Calculated properties

With r2SCAN with a full core hole, we obtain for an O atom (neighbours Ga at 1.85 Å (which has 5 O), Ga at 1.86 Å (4 O), Zn at 2.11 Å (5 O)) in amorphous InGaZnO4 (defect-free, quenched sample 3, 1 eV broadening, energy scale calibrated to ZnO's measured peak) (remark: not checked against measurements; a learned potential made the glass) an O K-edge absorption cross section at the 1st of 2 peaks of 1.09 Mb and an O K-edge XAS intensity at the top of peak 2 of 2 (as a cross section) of 1.13 Mb.
With r²SCAN, we obtain for F at the O position complexed with N at the O position in monoclinic HfO2 (lowest formation energy configuration for each q) (remark: not checked against measurements) a ΔV_rel (q = -1, E_F = E_V) of 5.1 Å3 and a relaxation volume for q = -1, E_F at the CBM of 4.2 Å3.
With r2SCAN+rVV10, we obtain for an individual Rh ad-atom on Rh(111) whose topmost layer has one in four atoms replaced by Zn (remark: this method missed its lab check on metal adatoms; the slab's magnetism may be an artefact; the added element's arrangement is assumed) an E_b of the adatom relative to the free atom (negative = bound) of -4.334 eV.
With HISS, we obtain for oxygen vacancy with incorporated nitrogen near the interface between amorphous HfO2 and the amorphous In3GaZn2O8 beneath it (0.0 Å into the a-HfO2 from interface 2) (remark: one site in one model; shallow levels aren't counted; includes a wider rearrangement of the stack) an equilibrium trap charge state with E_F at E_v of a-In3GaZn2O8 of 4 e and a most stable charge state when E_F lies at the CBM of a-In3GaZn2O8 of -1 e.
With optB88-vdW//r2SCAN+rVV10, we obtain for the reaction [C11H19O2]* + Hf(NMe2)4 → NMe2* + [C11H19O2]Hf(NMe2)3* (Hf(NMe2)4 = tetrakis(dimethylamido)hafnium) at a full inhibitor layer of 2,2,6,6-tetramethyl-3,5-heptanedione (enol) (bound by Hthd + OH* → C11H19O2* + H2O; 1.4 per nm²), less one molecule per cell, on a-SiO2 slab with 4.1 surface OH per nm² (in-plane cell area 1.45 nm²) (remark: not checked against measurements; from a constrained structure, not a true saddle; one patch of a glass that a learned potential made; the slab has a lower form) an apparent barrier (transition state vs. separated reactants) of 0.71 eV and an activation barrier relative to the adsorbed state of 2.14 eV.
Calculations on the reaction SiH2Cl2(g) → SiH2Cl* + Cl* (dissociative adsorption) at two neighbouring top atoms (bare Si and bare Si) on H-terminated Si(111) except at the reaction site (in-plane supercell area 1.15 nm²) with rev-vdW-DF2//r2SCAN+rVV10 (remark: not checked against measurements) yield an E_ads before reaction (negative = bound) of -0.35 eV and a reaction energy from separated reactants to product of -2.58 eV.
With PBEsol, we obtain for N-doped antipolar Pbca Hf0.5Zr0.5O2 (6.25% of anion sites) with charge-compensating vacancies on 3.12% of the O sites (zero stress, one Hf16Zr16O58N4 special quasirandom structure (SQS)) (remark: not checked against measurements) a ΔE relative to the polar Pca2_1 phase of 5.1 meV per formula unit.
With PBEsol, we obtain for perovskite SrTiO3 with 1 La for Sr and 1 Al for Ti in 4 formula units (lowest arrangement found, (110) film at 0% biaxial strain, space group P1, pseudocubic axes a ≤ b) (remark: the same calculation in PBEsol on the r2SCAN+rVV10 structure missed its lab check; for one orientation of the dopants) an a-axis high-frequency permittivity ε_∞ of 5.62, an ε_∞ along b of 5.73 and an electronic (ion-clamped) permittivity along c of 5.70.
Calculations on the reaction Ru(EtCp)(dmpd)* → Ru(dmpd)* + (EtCp)* on Ru(0001) precovered with 5.0 H per nm² (1.59 nm² cell, dmpd: 2,4-dimethylpentadienyl) with rev-vdW-DF2 (remark: this method missed its lab check on clean surfaces' barriers; the search may have missed a lower arrangement of the layer; DFT didn't follow the whole path; the saddle is mainly another motion than the bond's breaking; the clean surface's value is doubtful) yield a difference in gas-referenced transition-state energy between the covered and clean surfaces (covered − clean) of 0.20 eV.
Calculations on SiCl2SiCl3 adsorbed on Si-terminated NiSi2(111) with rev-vdW-DF2 (remark: this method missed its lab check) yield a formation energy referenced to gas-phase HCl, SiH4 and H2 of -5.01 eV.
Calculations on the reaction Al(EtCp)Cl2* → Al(EtCp)Cl* + Cl* on Al/Ni-terminated NiAl(110) with harmonic transition-state theory on optB88-vdW//rev-vdW-DF2 (remark: the same calculation in rev-vdW-DF2 missed its lab check on barriers) yield a log10 of the forward rate constant in s⁻¹ at 200 °C of 10.2, a log10 of the forward rate constant in s⁻¹ at 300 °C of 10.7, a log10 of the forward rate constant in s⁻¹ at 400 °C of 11.0, a 300 °C reverse rate constant per site at unit coverages, log10(k/s⁻¹) of 12.6 and a log10 of the reactive sticking probability at 300 °C of 0.0.
With optB88-vdW//rev-vdW-DF2, we obtain for flake-C13 adsorbed on Mo(321) (flake-C13: three fused rings of six bare carbon atoms, around one that they share) (remark: the same calculation in rev-vdW-DF2 missed its lab check) a formation energy referenced to gas-phase CH4 and H2 of 17.38 eV.